GGA-PBEsol gives Nb substituting for Ti (site 2 of 2) in TiAl3 [I4/mmm] (25% Nb) a density of electronic states g(E) within roughly 0.4 eV on either side of the Fermi level of 0.324 states/eV per atom. GGA-PBEsol predicts that the point defect In_Sn (site 3 of 3) in tin bismuth selenide Sn5BiSe6 [C2/m] (1 out of 20) has a density of electronic states g(E) within roughly 0.4 eV on either side of the Fermi level of 0.284 states/eV per atom. HSE predicts that Y8P3S4 [C2/m] has a density of electronic states g(E) within roughly 0.4 eV on either side of the Fermi level of 0.310 states/eV per atom. PBEsol+SOC gives the lanthanum gold germanide LaAu2Ge2 [Fmmm] a density of electronic states g(E) within roughly 0.4 eV on either side of the Fermi level of 0.289 states/eV per atom. r²SCAN gives the Sc-Zn-Bi compound Sc6ZnBi2 [P-62m] a density of electronic states g(E) within roughly 0.4 eV on either side of the Fermi level of 1.158 states/eV per atom. SOGGA gives In4SSe2Te3 [Cm] a density of electronic states g(E) within roughly 0.4 eV on either side of the Fermi level of 0.190 states/eV per atom. HSE gives the point defect Pt_Pd (4-fold site) in Y-Pd-Ag-Al compound Y2Pd3AgAl4 [C222] (1 out of 9) a density of electronic states g(E) within roughly 0.4 eV on either side of the Fermi level of 0.494 states/eV per atom. GGA-PBEsol gives the point defect Al_As in a sheet of Co2AsTe2 (1 out of 7) a density of electronic states g(E) within roughly 0.4 eV on either side of the Fermi level of 0.628 states/eV per atom. HSE gives the point defect B_i^× in calcium lanthanum gold germanide CaLaAuGe [F-43m] (32 atoms per supercell) a density of electronic states g(E) within roughly 0.4 eV on either side of the Fermi level of 0.295 states/eV per atom. HISS predicts that Ni substituting for Ir (next to 12 Ir) in NbIr7 [Fm-3m] (1 in 28) has a density of electronic states g(E) within roughly 0.4 eV on either side of the Fermi level of 0.482 states/eV per atom. GGA-PBEsol gives the point defect V_Cr^× in chromium gallium carbide Cr2GaC [R-3m] (28 atoms per supercell) a density of electronic states g(E) within roughly 0.4 eV on either side of the Fermi level of 0.855 states/eV per atom, a spin polarization ratio near the Fermi energy of 7.33 %, a total magnetic moment per cell of 7.461 Bohr magnetons and a largest local spin magnetic moment μ_spin of 0.986 Bohr magnetons. r2SCAN+SOC gives the point defect V_Y^× in lanthanum yttrium scandium selenide La3Y3ScSe8 [R-3m] (30 atoms per supercell) a density of electronic states g(E) within roughly 0.4 eV on either side of the Fermi level of 0.425 states/eV per atom. HSE predicts that the point defect Hf_i^× in hafnium antimonide Hf5Sb3 [Fmmm] (32 atoms per supercell) has a density of electronic states g(E) within roughly 0.4 eV on either side of the Fermi level of 0.425 states/eV per atom. HSE gives BaMgAg2In2 [P-3m1] a density of electronic states g(E) within roughly 0.4 eV on either side of the Fermi level of 0.416 states/eV per atom. r²SCAN predicts that the magnesium yttrium germanide Mg2YGe2 [I4/mmm] has a density of electronic states g(E) within roughly 0.4 eV on either side of the Fermi level of 0.382 states/eV per atom. TM gives the point defect Fe_Ge^× in Fe6BGe2 [P-62m] (27 atoms per supercell) a density of electronic states g(E) within roughly 0.4 eV on either side of the Fermi level of 0.653 states/eV per atom, a spin polarization ratio near the Fermi energy of -32.44 %, a total magnetic moment per cell of 41.17 Bohr magnetons and a largest local spin magnetic moment μ_spin of 2.505 Bohr magnetons. GGA-PBEsol gives the Zr-Ta-Mn compound Zr3TaMn8 [Cm] a density of electronic states g(E) within roughly 0.4 eV on either side of the Fermi level of 1.281 states/eV per atom, a spin polarization ratio near the Fermi energy of 18.94 % and a largest local spin magnetic moment μ_spin of 0.834 Bohr magnetons. rev-vdW-DF2 predicts that the point defect Au_In (4-fold site) in ordered BaMg2In1.5Ga0.5 [C222] (1 out of 9) has a density of electronic states g(E) within roughly 0.4 eV on either side of the Fermi level of 0.559 states/eV per atom. GGA-PBEsol gives the point defect Pb_In (next to 2 Ir) in Ba-Ir-In compound BaIrIn4 [Pmma] (1 out of 16) a density of electronic states g(E) within roughly 0.4 eV on either side of the Fermi level of 0.316 states/eV per atom. mBEEF predicts that the Pt-In compound Pt2In3 [P-3m1] has a density of electronic states g(E) within roughly 0.4 eV on either side of the Fermi level of 0.232 states/eV per atom. HISS gives the Zr-Pt-Ag compound Zr4PtAg [P4/mmm] a density of electronic states g(E) within roughly 0.4 eV on either side of the Fermi level of 0.448 states/eV per atom. r2SCAN-L predicts that Ni4AuIn [F-43m] (remark: not the ground state; doubtful) has a density of electronic states g(E) within roughly 0.4 eV on either side of the Fermi level of 1.084 states/eV per atom. HSE gives HfTi4NbN6 [P3m1] a density of electronic states g(E) within roughly 0.4 eV on either side of the Fermi level of 0.332 states/eV per atom. GGA-PBEsol predicts that a neutral Sc vacancy (next to 5 Ga and 2 Ge) in Sc4Ga3Ge [Pmm2] (32-atom cell) has a density of electronic states g(E) within roughly 0.4 eV on either side of the Fermi level of 0.744 states/eV per atom.